{"formula": "Be4TiV", "sg": "F-43m", "case": "neutral Ti vacancy, 24-atom cell", "xc": "revPBE", "N(E) within ~0.4 eV of E_F [states/eV per atom]": 0.694, "spin polarization near the Fermi level [%]": -24.02, "total magnetic moment per cell [μB]": 5.425, "maximum spin magnetic moment on a single atom [μB]": 0.921}
{"formula": "TiVO4", "sg": "Cmmm", "case": "(100) surface, 6.4 Å film", "xc": "DFT (PBE)", "maximum spin magnetic moment on a single atom [μB]": 0.953}
{"formula": "AlB4N4P", "sg": "R3m", "case": "Zn substituting for B (site 4 of 4), 1 in 16", "xc": "DFT (PBE)", "cell length a [angstrom]": 2.802, "c lattice constant [angstrom]": 35.90, "avg. dopant–NN distance [angstrom]": 1.827, "volumetric strain based on volume per atom [%]": 1.437}
{"formula": "CuZn₂GaS₄", "sg": "No. 121", "case": "substitutional Sn on the Ga site (SnGa), 1 in 4", "xc": "WC", "remark": "doubtful", "total magnetic moment per cell [μB]": 0.000, "maximum spin magnetic moment on a single atom [μB]": 0.000}
{"formula": "AlN", "case": "substitutional Ge on the Al site (GeAl), under -1.5% of biaxial strain in the (0001) plane, 1 in 18", "xc": "DFT (PBE)", "cell length a [angstrom]": 3.082, "c lattice constant [angstrom]": 5.122, "average distance from the dopant site to its 4 nearest neighbors [angstrom]": 2.027, "volumetric strain based on volume per atom [%]": 1.295}
{"formula": "L12 Au₃Ag", "xc": "DFT (r2SCAN)", "N(E) within ~0.2 eV of E_F [states/eV per atom]": 0.260, "average v_F [10⁵ m/s]": 10.70}
{"formula": "HfZrTi₂N₄", "sg": "No. 166", "xc": "PET-MAD-S 1.6 (machine-learned potential)", "elastic modulus C44 [GPa]": 180.6, "Poisson's ratio (Hill)": 0.241, "longitudinal acoustic velocity (polycrystalline average) [km s⁻¹]": 7.186, "v_t (polycrystal) [km s⁻¹]": 4.199, "Debye temperature from elastic constants [K]": 628.5}
{"formula": "β-brass (CuZn)", "sg": "No. 221", "case": "(110) slab, 6.3 Å film", "xc": "DFT (PBE)", "workfunction [eV]": 4.64}
{"formula": "YTh₃P₈", "sg": "No. 6", "case": "substitutional Cl on the P site (ClP) (site 7 of 8), 1 in 16", "xc": "DFT (r2SCAN)", "substitution energy [eV]": -2.61}
{"formula": "ZrTaC₂ (110) surface", "sg": "No. 123", "case": "4.6 Å film", "xc": "DFT (PBEsol)", "mean NN distance [angstrom]": 2.194, "slab thickness d between the centres of the outermost atoms [angstrom]": 2.291, "minimum atomic pair distance r_min [angstrom]": 2.115}
{"formula": "o-HfO₂ (100) surface", "sg": "No. 29", "case": "10.4 Å film", "xc": "SevenNet-0 (machine-learned potential)", "γ_surf [J m⁻²]": 1.13}
{"formula": "Ti₂Sn₂S₇Se", "sg": "No. 8", "xc": "PBE+D3(BJ)", "calculated band gap [eV]": 0.00}
{"formula": "ZnSiO₃", "sg": "No. 12", "case": "neutral antisite Zn on the Si sublattice (ZnSi), 30-atom cell", "xc": "DFT (PBE)", "average outward displacement of the defect's nearest neighbors [angstrom]": 0.237, "maximum host-atom displacement [angstrom]": 0.351}
{"formula": "Y₂PdNiBi₂", "sg": "No. 160", "xc": "DFT (PBEsol)", "calculated occupied-unoccupied gap [eV]": 0.123}
{"formula": "BaTe₂", "sg": "No. 140", "case": "neutral Ba vacancy defect (VBa), 24-atom cell, Ba-rich", "xc": "PET-OMat-S (machine-learned potential)", "ΔE_f [eV]": 4.80}
{"formula": "PdAuSn2", "sg": "P-3m1", "xc": "DFT (PBE)", "cell length a [angstrom]": 4.236, "c lattice constant [angstrom]": 5.674, "D_calc [g cm⁻³]": 10.19, "mean NN distance [angstrom]": 2.797, "minimum atomic pair distance r_min [angstrom]": 2.783}
{"formula": "Nb₁₂Al₂GaSn", "sg": "No. 202", "xc": "DFT (r2SCAN)", "mean atomic volume [A^3/atom]": 17.6}
{"formula": "rhombohedral Sb (0001) surface", "case": "7.4 Å film", "xc": "DFT (PBEsol)", "γ_surf [J m⁻²]": 0.27}
{"formula": "In₂AlP₂As", "sg": "No. 156", "case": "neutral antisite Al on the P sublattice (AlP) (next to 1 Al and 3 In), 24-atom cell, from the pure elements", "xc": "PET-OMat-S (machine-learned potential)", "ΔE_f [eV]": 2.72}
{"formula": "PdNi₃", "sg": "No. 123", "case": "substitutional Ag on the Pd site (AgPd), 25% Ag", "xc": "DFT (r2SCAN)", "remark": "doubtful: the average over energy may be far from the value at the Fermi level itself, and can even change the other way", "spin polarization near the Fermi level [%]": -73.49}
{"formula": "Bi₂Te₃", "sg": "No. 166", "case": "free-standing 2D crystal, 3 layers", "xc": "r2SCAN+D3(BJ)", "electron affinity (EA) [eV]": 4.39, "expt.": "Bi2Te3 (R-3m): electron affinity 5.2 eV"}
{"formula": "Ga₃AlSb₄", "sg": "No. 8", "case": "neutral antisite Ga on the Al sublattice (GaAl) (site 1 of 2), 32-atom cell, from the pure elements", "xc": "DFT (PBEsol)", "ΔE_f [eV]": 0.00}
{"formula": "NiMn", "sg": "R-3m", "case": "(10-10) surface, 4.9 Å film", "xc": "DFT (PBEsol)", "remark": "doubtful", "mean NN distance [angstrom]": 2.314, "slab thickness d between the centres of the outermost atoms [angstrom]": 4.080, "minimum atomic pair distance r_min [angstrom]": 2.253}
{"formula": "HgCr₂S₄", "sg": "No. 141", "case": "substitutional Cu on the Hg site (CuHg), 1 in 4", "xc": "BLYP", "total magnetic moment per cell [μB]": 22.97, "maximum spin magnetic moment on a single atom [μB]": 2.766}